the aqueous cleavage of the Si-O bond of Si(OH)2-O in the ring Si(OH)2O(Si(OH)2O)2 (a cluster model of strained SiO2) by OH⁻, 3 further explicit waters, etchant at 1 mol/L, an alternative to the lowest path found, associative path by ωB97M-V/C-PCM//B3LYP-D4 (remark: this method missed its lab check) -> ΔG‡ at 25 °C (maximum rise in G from the reactants or any prior minimum) 67.1 kJ mol⁻¹